With GAM, we obtain for Sr2RhAuC (P4/mmm) a volume per atom of 24.5 Å³/atom.
With DFT-PBEsol, we obtain for Y5S6 (C2/m) (remark: without LO-TO splitting) a maximum zone-center phonon frequency (no LO-TO splitting) of 317 cm-1.
With hybrid DFT (HSE06), we obtain for the neutral point defect V_Mg in MgLa2YO (P4/mmm) (40-site supercell, all Δμ = 0 relative to the elemental phases) (remark: doubtful: it includes the strain energy of another functional's geometry) a defect formation energy of 2.16 eV.
With PET-OMat-S (machine-learned potential), we obtain for a neutral Al-on-As antisite in Al4PAs2Sb (Amm2) (32-atom cell, from the pure elements) a defect formation energy of 2.93 eV.
Calculations on the point defect Au_Cu in Pd6CuAs (C2/m) (sublattice concentration 1/4) with PET-OMat-S (machine-learned potential) yield a substitutional energy of 0.87 eV.
With DFT-PBEsol, we obtain for a (110)-oriented surface of Y2CuGa (Fm-3m) (t_film = 12.3 Å) a vacuum work function of 3.54 eV.
With DFT (r2SCAN), we obtain for a (001)-oriented surface of KZrF5 (Immm) (t_film = 9.1 Å) a calculated VBM–CBM gap of 6.70 eV.
With PET-OMat-S (machine-learned potential), we obtain for MoFeRhNi (I-4m2) a VRH shear modulus G of 96.71 GPa, a VRH Young's modulus of 250.9 GPa, a C11 of 258.7 GPa, a C12 of 164.4 GPa, a C13 of 170.1 GPa and a C33 of 348.3 GPa.
With MGGAC, we obtain for Pd2Si (palladium silicide) (Fm-3m) a DOS near EF (about ±0.4 eV) of 0.449 states/eV per atom.
With HSE06@PBE, we obtain for the point defect Sb_Si in alpha-quartz silicon dioxide (P3_221) (16.7% Sb doping) a calculated maximum gap around the Fermi energy of 2.748 eV, a calculated E_LUMO − E_HOMO of 1.460 eV, a M_tot per cell of 1 Bohr magnetons and a largest atomic spin magnetic moment of 0.203 Bohr magnetons. In experiments on undoped SiO2 (α-quartz, P3121), the band gap is 8.9 eV.
Calculations on Mg2ScZn (I4/mmm) with MACE-MPA-0 (machine-learned potential) yield a lowest Γ-point phonon frequency excluding acoustic modes (imaginary reported as negative) of 78.66 cm-1.
Calculations on MoNbSe4 (Pmma) with HSE06+D3(BJ) yield a volume per atom of 19.5 Å³/atom.
Calculations on the point defect S_P (site 4 of 6) in Ga7P6As (Cm) (sublattice concentration 1/12) with OFR2 (remark: doubtful: it includes the strain energy of another functional's geometry) yield a substitutional energy of 0.66 eV.
With DFT (r2SCAN), we obtain for MoWCoNi2Si4 (Cm) an incompressibility of 195 GPa.
Calculations on a (010)-oriented surface of Sr5CaZn6 (Cmmm) (t_film = 8.0 Å) with AM05 yield a DOS near EF (about ±0.2 eV) of 0.660 states/eV per atom.
With DFT (r2SCAN), we obtain for the neutral point defect O_i in BaLaPd2As2 (P-3m1) (24-site supercell, all Δμ = 0 relative to the elemental phases) a defect formation energy of -2.50 eV.